DFT results

CH3CH2C(O)CCCHCHC adsorbed on the Mo(321) surface by rev-vdW-DF2 → net atoms-in-molecules (AIM) charge of the adsorbate -2.80 e, Δφ on adsorption at 1.11 nm² per adsorbate -0.33 eV, largest harmonic frequency of the adsorbed species 3029 cm^-1
Me2NNH2 adsorbed on hydroxylated α-Al2O3(0001), with 15.3 bridging OH per nm², coverage 0.73 per nm², intact by r²SCAN+rVV10 → net QTAIM charge of the adsorbate 0.05 e, vacuum level shift upon adsorption -0.37 eV
O* on clean Ni(111), coverage 1.20 per nm² by r²SCAN+rVV10 → net QTAIM charge of the adsorbate -0.93 e, work function shift upon adsorption 0.21 eV, size of the Hirshfeld-partitioned spin moment on the adsorbed species 0.14 μ_B
CH2C(O)CHC(O)CHO adsorbed on the Cu(111) surface by rev-vdW-DF2 (remark: some starts fell apart, so it may be short-lived) → net atoms-in-molecules (AIM) charge of the adsorbate -1.40 e, Δφ on adsorption at 0.9 nm² per adsorbate -0.31 eV, largest harmonic frequency of the adsorbed species 3092 cm^-1
CH3O adsorbed on Si-terminated Mo3Si(110) by rev-vdW-DF2 → net atoms-in-molecules (AIM) charge of the adsorbate -0.80 e, Δφ on adsorption at 1.35 nm² per adsorbate -0.07 eV, largest harmonic frequency of the adsorbed species 3010 cm^-1
Co/Si-terminated CoSi(100) with adsorbed CH3C(CH3)NC(CH3)N by rev-vdW-DF2 → net atoms-in-molecules (AIM) charge of the adsorbate -1.10 e, Δφ on adsorption at 1.17 nm² per adsorbate -0.78 eV, largest harmonic frequency of the adsorbed species 3049 cm^-1
tricarbonyl(2,3-dimethylbutadiene)ruthenium adsorbed on 4H-SiC(0001), with one OH on each top Si atom, coverage 1.02 per nm², intact by r²SCAN+rVV10 (remark: an idealized termination) → net QTAIM charge of the adsorbate 0.00 e, vacuum level shift upon adsorption 0.06 eV
AlMe3 adsorbed on fluorinated monoclinic HfO2(001), with 7.6 bridging F per nm², coverage 0.95 per nm², intact by r²SCAN+rVV10 (remark: one of several forms of this termination; the surface is metastable, as it has a lower form) → net QTAIM charge of the adsorbate 0.19 e, vacuum level shift upon adsorption 0.19 eV
atomic Cl adsorbate on non-crystalline InGaZnO4 with 6.9 OH per nm², coverage 0.86 per nm² by r²SCAN+rVV10 (remark: one small patch, and a learned potential made the glass; the surface is metastable, as it has a lower form) → net QTAIM charge of the adsorbate -0.67 e, vacuum level shift upon adsorption 0.19 eV, size of the Hirshfeld-partitioned spin moment on the adsorbed species 0.00 μ_B
CH3C(O)CHC(CH2)O adsorbed on the Co(0001) surface by rev-vdW-DF2 → net atoms-in-molecules (AIM) charge of the adsorbate -1.30 e, Δφ on adsorption at 0.85 nm² per adsorbate -0.86 eV, largest harmonic frequency of the adsorbed species 3045 cm^-1
(benzene)(1,3-cyclohexadiene)ruthenium adsorbed on bare RuAl(110), coverage 1.00 per nm², intact by r²SCAN+rVV10 (remark: partly dissociated, with a bond stretched by over 18%; at best metastable, as a reacted form is lower in r2SCAN+rVV10) → net QTAIM charge of the adsorbate -1.13 e, work function shift upon adsorption -1.51 eV
adsorbed Mo atom on the Si-terminated tetragonal MoSi2(112) surface precovered with 7.3 Si atoms/nm², 1.24 nm² cell by rev-vdW-DF2 (remark: the search may have missed a lower arrangement of the layer) → net atoms-in-molecules (AIM) charge of the adsorbate 0.13 e, adsorbate-induced work function change 0.05 eV, largest harmonic frequency of the adsorbed species 219 cm^-1
HfI4 on H-terminated diamond(100)-(2×1), one H per dimer atom, coverage 0.99 per nm², intact by r²SCAN+rVV10 → net QTAIM charge of the adsorbate 0.02 e, vacuum level shift upon adsorption 0.00 eV
SiHCl3 on hydroxylated wurtzite ZnO (10-10) with 3.0 on-top OH, 3.0 bridging OH and 3.0 co-adsorbed H2O molecules per nm², coverage 0.75 per nm², intact by r²SCAN+rVV10 (remark: at best metastable, as a reacted form is lower in r2SCAN+rVV10; a bond of the surface opens) → net QTAIM charge of the adsorbate 0.09 e, vacuum level shift upon adsorption 0.94 eV
SiH2 adsorbed on the W(110) surface by rev-vdW-DF2 → net atoms-in-molecules (AIM) charge of the adsorbate -0.42 e, Δφ on adsorption at 1.14 nm² per adsorbate -0.12 eV, largest harmonic frequency of the adsorbed species 2124 cm^-1
atomic F adsorbed on bare Ru(10-10), coverage 1.09 per nm² by r²SCAN+rVV10 → net QTAIM charge of the adsorbate -0.65 e, work function shift upon adsorption 0.32 eV, size of the Hirshfeld-partitioned spin moment on the adsorbed species 0.00 μ_B
HF adsorbed on a bare GaSb(110) slab, coverage 0.63 per nm², intact by r²SCAN+rVV10 → net QTAIM charge of the adsorbate -0.08 e, vacuum level shift upon adsorption 0.03 eV
dicobalt hexacarbonyl tert-butylacetylene adsorbed on α-cristobalite SiO2(101) with 4.9 Si-CH3 per nm², coverage 0.61 per nm², intact by r²SCAN+rVV10 → net QTAIM charge of the adsorbate -0.02 e, vacuum level shift upon adsorption 0.17 eV
TaH3(ads) on TaSi2(10-12) with Si termination by rev-vdW-DF2 (remark: the surface itself rearranges) → net atoms-in-molecules (AIM) charge of the adsorbate -0.27 e, Δφ on adsorption at 1.53 nm² per adsorbate 0.13 eV, largest harmonic frequency of the adsorbed species 1707 cm^-1
adsorbed F atom on B-precovered Rh(111), B precoverage 23.8 × 10¹⁴ cm⁻², 1.01 nm² cell by rev-vdW-DF2 (remark: the surface itself rearranges; the layer has a lower arrangement that the search missed) → net atoms-in-molecules (AIM) charge of the adsorbate -0.84 e, adsorbate-induced work function change 0.18 eV, largest harmonic frequency of the adsorbed species 749 cm^-1
Ti(NMe2)4 adsorbed on bare AlN(10-10), coverage 0.59 per nm², intact by r²SCAN+rVV10 (remark: partly dissociated, with a bond stretched by over 18%) → net QTAIM charge of the adsorbate -0.37 e, vacuum level shift upon adsorption -0.90 eV
H2S adsorbed on fluorinated anatase TiO2(001), with 4.7 terminal F per nm², coverage 0.78 per nm², intact by r²SCAN+rVV10 (remark: the real surface's reconstruction is left out) → net QTAIM charge of the adsorbate 0.14 e, vacuum level shift upon adsorption -0.54 eV
CH3 on oxygen-covered, Al-terminated θ-CuAl2(001) (O coverage 10.9 nm⁻²), 1.46 nm² cell by rev-vdW-DF2 (remark: the surface itself rearranges; an adsorbed state may be short-lived; the layer has a lower arrangement that the search missed; may include a further rebuilding of the surface) → net atoms-in-molecules (AIM) charge of the adsorbate -0.72 e, adsorbate-induced work function change -0.06 eV, largest harmonic frequency of the adsorbed species 3004 cm^-1
Ti(OMe)4 adsorbed on a free monolayer of MoS2, coverage 0.72 per nm², intact by r²SCAN+rVV10 → net QTAIM charge of the adsorbate 0.00 e, vacuum level shift upon adsorption -0.66 eV
MoCl5 adsorbed on bare C54-TiSi2(001), coverage 0.64 per nm², intact by r²SCAN+rVV10 (remark: the thin slab distorts; the surface is metastable, as it has a lower form; at best metastable, as a reacted form is lower in r2SCAN+rVV10) → net QTAIM charge of the adsorbate -1.87 e, work function shift upon adsorption 1.34 eV, size of the Hirshfeld-partitioned spin moment on the adsorbed species 1.04 μ_B
acetylacetone (enol) adsorbed on bare TiN(111), ending in Ti, coverage 1.08 per nm², intact by r²SCAN+rVV10 (remark: may include a change of the slab's magnetic state; the slab's magnetism is unchecked; the slab's magnetism is probably much exaggerated; at best metastable, as a reacted form is lower in r2SCAN+rVV10) → net QTAIM charge of the adsorbate -2.33 e, work function shift upon adsorption -1.06 eV, size of the Hirshfeld-partitioned spin moment on the adsorbed species 0.12 μ_B
Al(N(CH3)2)3Cl adsorbed on Al-terminated Al3Ta(110) by rev-vdW-DF2 → net atoms-in-molecules (AIM) charge of the adsorbate -1.17 e, Δφ on adsorption at 1.86 nm² per adsorbate -0.19 eV, largest harmonic frequency of the adsorbed species 3066 cm^-1
TiCl4 adsorption on fluorinated bixbyite Y2O3(111), F coverage 9.3 nm⁻², coverage 0.52 per nm², intact by r²SCAN+rVV10 (remark: one of several forms of this termination) → net QTAIM charge of the adsorbate -0.39 e, vacuum level shift upon adsorption 0.79 eV
PF3 adsorbed on Ir(111) precovered with 5.0 P per nm², 1.61 nm² cell by rev-vdW-DF2 (remark: the surface itself rearranges; the layer rearranges into a higher form than its reference, and a lower one may exist) → net atoms-in-molecules (AIM) charge of the adsorbate 0.12 e, adsorbate-induced work function change 0.01 eV, largest harmonic frequency of the adsorbed species 839 cm^-1
BN adsorbed on Si-terminated CoSi2(111) by rev-vdW-DF2 → net atoms-in-molecules (AIM) charge of the adsorbate -1.49 e, Δφ on adsorption at 1.12 nm² per adsorbate 0.01 eV, largest harmonic frequency of the adsorbed species 1520 cm^-1
Ru(cyclo[CCHCHCHCHCH])(chd) adsorbed on Ru/Si-terminated CsCl-type RuSi(110), chd: 1,3-cyclohexadiene by rev-vdW-DF2 → net atoms-in-molecules (AIM) charge of the adsorbate -0.29 e, Δφ on adsorption at 1.7 nm² per adsorbate -0.81 eV, largest harmonic frequency of the adsorbed species 3095 cm^-1
monatomic silicon adsorbed on the (110) facet of gamma-phase TiAl terminated by aluminum atoms by rev-vdW-DF2 → net atoms-in-molecules (AIM) charge of the adsorbate -1.38 e, Δφ on adsorption at 1.37 nm² per adsorbate 0.16 eV, largest harmonic frequency of the adsorbed species 256 cm^-1